First-principles data

We ran ωB97M-V/SMD//B3LYP-D4 with no outer waters on [RuF5(OH)]3- in aqueous media (octahedral, doublet) and found that its Ru–F Wiberg bond index (min) is 0.32, its max. WBI(Ru–F) is 0.39 and its Wiberg index W_Ru–OH is 0.57.